First-principles data

| Compound | Symmetry | Case | Theory | Remark | Result |
|---|---|---|---|---|---|
| tetragonal CaGa2Ni2(100) surface | I4/mmm | 6.1 Å thick | DFT-LDA | doubtful: it includes the strain energy of another functional's geometry | surface energy σ 1.3 J m⁻² |
| rhombohedral silver gallium telluride(11-20) surface | R3m | 6.7 Å thick | rMS-RPBEl | - | valence band maximum below the vacuum level 5.0 eV |
| orthorhombic Co2Mg4NiRhSb4 | I222 | - | r2SCAN meta-GGA | - | calculated density 6.404 g/cm³; mean nearest-neighbour distance 2.642 angstrom; unit cell dimension a 5.999 angstrom; cell parameter along the b axis 6.033 angstrom; lattice constant c 12.38 angstrom; mean nearest-neighbour (NN) distance of rhodium for a coordination number of 12 2.806 angstrom |
| hexagonal BiInO2(10-10) surface | P63/mmc | 14.5 Å thick | DFT (PBEsol) | - | electronic density of states near the Fermi level (within about 0.2 eV) 0.152 states/eV per atom |
| Ta7Mo | R-3m | neutral Ta-on-Mo antisite, 32-atom cell, Mo-rich | GAM | doubtful: it includes the strain energy of another functional's geometry | energy of formation 0.4 eV |
| tetragonal HZO | I41md | antimony-on-hafnium substitution (Sb(Hf)), 1 out of 4 | HSE06 hybrid DFT | - | unit cell dimension a 7.198 angstrom; lattice constant c 10.55 angstrom; average bond length at the dopant site (4 nearest neighbors) 2.108 angstrom; relative change in volume per atom 2.565 % |
| Ag2HgSnS2Se2 | Fmm2 | - | r²SCAN+rVV10 | - | E_form -0.3 eV atom⁻¹ |
| monoclinic GeO5SnSr | C2/c | antimony-on-tin substitution (Sb(Sn)), 1 out of 4 | DFT-LDA | doubtful: it includes the strain energy of another functional's geometry | substitutional energy 1.8 eV |
| Y3IrAu2In3 | P-62m | (10-10) surface, 19.8 Å film | r2SCAN meta-GGA | - | surface energy σ 1.3 J m⁻² |
| monoclinic silicon(100) surface | P21/m | H-capped slab of thickness 14.2 Å | HISS | - | valence band maximum below the vacuum level 5.6 eV |
| monoclinic As3SbSe2Te4 | Cm | - | HSE06+D3 | doubtful: the cell's symmetry or starting geometry may have kept it from a lower structure | computed Eg 0.5 eV |
| Sn3S5Se | Cm | - | HSE06+D3 | - | atomic volume 24 Å³/atom |
| rhombohedral Mg4PtSi2(11-20) surface | R-3m | 4.4 Å thick | PET-MAD-S 1.6 (machine-learned potential) | - | surface energy σ 0.9 J m⁻² |
| cubic CuSbSn(110) surface | F-43m | 9.1 Å thick | PET-MAD-S 1.6 (machine-learned potential) | - | surface energy σ 0.4 J m⁻² |
| hexagonal Cu3Zr | P63/mmc | - | optB88-vdW | doubtful: it includes the strain energy of another functional's geometry | E_form -0.1 eV atom⁻¹ |
| TeS2 | C2 | - | DSH | - | computed largest eigenvalue gap in the neighborhood of the Fermi level 1.924 eV; computed HOMO-LUMO energy gap ΔEHL 1.924 eV |
| tetragonal InLaOY2 | P4/mmm | neutral lanthanum antisite on the indium site (La(In)), 30-atom simulation cell, with respect to the elemental phases | r2SCAN meta-GGA | - | energy of formation 2.5 eV |
| monoclinic Cu2NiSn4(010) surface | C2/m | 8.2 Å thick | HSE12 | doubtful: it includes the strain energy of another functional's geometry | surface energy σ 0.9 J m⁻² |
| hexagonal AuSiY(11-20) surface | P63mc | 6.4 Å thick | HSE06 hybrid DFT | - | computed Eg 0.0 eV |
| tetragonal B2Mo3 | P4/mbm | lanthanum-on-molybdenum substitution (La(Mo)) (12-fold site), 1 out of 18 | HSE06 hybrid DFT | - | substitutional energy 5.8 eV |
| tetragonal Al2MgSe4 | I-4 | arsenic-on-selenium substitution (As(Se)), 1 out of 20 | HSE06 hybrid DFT | doubtful: it includes the strain energy of another functional's geometry | substitutional energy 2.2 eV |
| triclinic Cl2Li | P-1 | magnesium-on-lithium substitution (Mg(Li)), 1 out of 8 | DFT (PBEsol) | - | M_tot per cell 1 μB; highest spin magnetic moment among all atomic sites 0.401 μB |
| SrScAs | P4/nmm | (100) surface, 10.6 Å film | r²SCAN+SOC | doubtful: it includes the strain energy of another functional's geometry | surface energy σ 0.8 J m⁻² |
| cubic CoGaRuZr | F-43m | - | DFT-LDA | - | electronic density of states near the Fermi level (within about 0.2 eV) 0.161 states/eV per atom; average vF 3.419 10⁵ m/s |